gaseous YH(tBu) (name: (tert-butyl)hydridoyttrium) was studied in ωB97M-V//ωB97X-D3(BJ) (remark: not checked against measurements), where its adiabatic ionization energy equals 5.35 eV.